| compound | space group | system | method | remark | conduction band minimum below the vacuum level [eV] |
|---|---|---|---|---|---|
| WLu2O6 | P2/c, #13 | (001) face, a half layer of Lu termination above 2 O, from the bulk band edges | HSE06 | - | 2.58 |
| Al2SiO5 | Pnnm | (010) surface, ending in AlO2 (out of AlO4) over half a plane of Si, 2 O (out of AlO4) and O, from the bulk band edges | HSE06 | - | 1.39 |
| ZnBeSi2As4 | I-4, #82 | (101) face, a half layer of As termination above Be, from the bulk band edges | HSE06 | - | 3.75 |
| KP | P2_12_12_1, #19 | (001) face, K termination above P, from the bulk band edges | r²SCAN+rVV10 | The ionisation energy lies outside the usual range, so it may be wrong | 0.26 |
| CaMg2Bi2 | P-3m1 | (10-10) surface, ending in half a plane of Ca over MgBi, from the bulk band edges | r²SCAN+rVV10 | - | 2.16 |
| SnCa2Se3 | Immm, #71 | (011) face, a half layer of Sn termination above Se, from the bulk band edges | r²SCAN+rVV10 | - | 3.07 |
| ZnHf(SO4)3 | R3c | (11-20) surface, ending in 4 O over S and S, from the bulk band edges | r2SCAN | - | 4.48 |
| Mg2TiO4 | P4122 | (001) surface, ending in half a plane of Mg over O, from the bulk band edges | r2SCAN | - | 2.56 |
| ZnCdSe2 | P-4m2, #115 | (001) face, a half layer of Cd termination above Se, from the bulk band edges | r²SCAN+rVV10 | - | 4.16 |
| MnRbO2 | P-1, #2 | (110) face, Rb termination above Rb, from the bulk band edges | r²SCAN+U | - | -0.36 |
| AgAuF4 | I4/mcm | (001) surface, ending in half a plane of Ag over 2 F, from the bulk band edges | r2SCAN | - | 4.58 |
| LaNiBi | F-43m | (110) surface, ending in LaNiBi over LaNiBi, from the bulk band edges | r2SCAN | - | 2.97 |